formula & symmetry & system & method & remark & ΔE_sub [eV] \\
\hline
ZrTiSe4 & P2/m & Bi substituting for Ti, 1 in 4 & r2SCAN+D3(BJ) & - & 3.4 \\
ordered Cd0.75Hg0.25S & P-4m2 & I dopant on a S site (next to 4 Cd), 1 out of 16 & MS1 & doubtful: it includes the strain energy of another functional's geometry & 1.1 \\
NiPtIr2La6 & R3 & Cu dopant on a Pt site, 1 out of 4 & GGA-PBEsol & - & 2.1 \\
HfCuP2 & P4/nmm & Ag dopant on a Cu site, 1 out of 8 & HSE & - & 1.0 \\
Ba2InReO6 & Fm-3m & Pb substituting for In, 1 in 4 & MACE-MPA-0 (machine-learned potential) & - & 1.2 \\
ordered W0.125Mo0.875 & R-3m & Mn dopant on a Mo site (site 1 of 3), 1 out of 28 & SevenNet-0 (machine-learned potential) & - & -0.1 \\
orthorhombic platinum silicide & Pnma & Ag dopant on a Pt site, 1 out of 16 & DFT-LDA & doubtful: it includes the strain energy of another functional's geometry & 2.2 \\
ordered Cd0.25Hg0.25Zn0.5Te & Cm & Al dopant on a Hg site, 1 out of 4 & GGA-PBEsol & doubtful & 0.3 \\
ordered In0.5Ga0.5S0.25Se0.75 & P3m1 & Mn dopant on an In site (next to 1 In and 3 S), 1 out of 8 & DFT-LDA & doubtful: it includes the strain energy of another functional's geometry & 1.5 \\
AlAuTi & F-43m & Ta dopant on a Ti site, 1 out of 8 & r²SCAN & - & 1.7 \\
VTi3C3 & Cmcm & Hf dopant on a Ti site (site 2 of 2), 1 out of 12 & r²SCAN & - & 0.1 \\
Bi3SbS2Te4 & Pm & Ge substituting for Sb, 1 in 4 & SCAN & doubtful: it includes the strain energy of another functional's geometry & 0.3 \\
Al6Ag5 & C2/m & Cd dopant on an Al site (next to 2 Ag and 10 Al), 1 out of 18 & r2SCAN+SOC & doubtful & 0.6 \\
Al2GaN2P & P1 & Sc dopant on an Al site (site 3 of 4), 1 out of 8 & HSE & doubtful: it includes the strain energy of another functional's geometry & -1.5 \\
lutetium oxyorthosilicate (Lu2SiO5) & P21/c & Cu dopant on a Si site, 1 out of 4 & GGA-PBEsol & - & 9.5 \\
Pd2ZrO6 & P-31m & Ir dopant on a Pd site, 1 out of 6 & mBEEF & doubtful: it includes the strain energy of another functional's geometry & 0.1 \\
Bi2Ge3O9 & P63/m & Ir substituting for Bi, 1 in 4 & HSE & - & 4.5 \\
chalcopyrite copper gallium telluride & - & Li dopant on a Ga site, 1 out of 8 & MACE-MPA-0 (machine-learned potential) & - & -0.2 \\
Rb4Au2SbBi & Amm2 & Cd dopant on an Au site, 1 out of 8 & MACE-MPA-0 (machine-learned potential) & - & 0.6 \\
NiPt7 & Fm-3m & Co dopant on a Ni site, 1 out of 4 & r²SCAN & - & -0.4 \\
strontium dialuminate (SrAl4O7) & C2/c & H dopant on an O site (site 1 of 4), 1 out of 28 & SCAN+rVV10 & doubtful: it includes the strain energy of another functional's geometry & 7.8 \\
Sc3S4 & P-1 & P substituting for S (4-fold site), 1 in 16 & PET-OMat-S (machine-learned potential) & - & 1.5 \\
SnPd5Ge & P4/mmm & Cd dopant on a Sn site, 1 out of 4 & PET-MAD-S 1.6 (machine-learned potential) & - & 0.5 \\
ordered Ga0.6Al0.4P0.8Sb0.2 & Cm & Sn dopant on an Al site (next to 4 P), 1 out of 6 & r2SCAN+SOC & - & 2.4 \\
ordered Ta0.75Nb0.25W2 & P3m1 & Mn dopant on a Ta site (next to 3 Nb and 5 W), 1 out of 12 & HSE & - & 2.1 \\
orthorhombic vanadium(V) oxide & Pmmn & P dopant on an O site (1-fold site), 1 out of 20 & GGA-PBEsol & - & 2.4 \\
PtSn3S4Se4 & P3m1 & Al dopant on a Sn site (site 1 of 3), 1 out of 9 & rVV10 & - & -0.8 \\
ordered Si0.5Ge0.1Sn0.4 & I-4m2 & P dopant on a Si site (site 3 of 3), 1 out of 15 & GGA-PBEsol & - & 0.2 \\
VMo3S4Te4 & Pm & As dopant on a Te site (site 3 of 4), 1 out of 8 & BEEF-vdW & doubtful: it includes the strain energy of another functional's geometry & 0.4 \\
GaMo3Se3 & P63/m & Pb dopant on a Ga site, 1 out of 4 & GGA-PBEsol & doubtful & 0.2 \\
γ-nickel(II) orthosilicate & - & C dopant on a Ni site, 1 out of 16 & GGA-PBEsol & - & 4.8 \\
Sn3Co2RuSc3 & P-62m & Bi dopant on a Sn site, 1 out of 9 & PET-OMat-S (machine-learned potential) & - & 0.7 \\